We ran MACE-MPA-0 (machine-learned potential) on Lu2InGaO6 (P-6m2, hexagonal) and found that its mean atomic volume is 13.1 Å³ per atom.
When Li2F (P-3m1, trigonal) (uniaxially strained by +1.6% along [11-20]) is calculated with DFT (PBE), the mean atomic volume is 12.4 Å³ per atom.
We ran DFT (PBEsol) on AuAgIn3 (C2, monoclinic) and found that its mean atomic volume is 22.5 Å³ per atom.
When SrBiSbO6 (P312, trigonal) (under 5 GPa pressure) is calculated with DFT (PBEsol), the mean atomic volume is 14.4 Å³ per atom.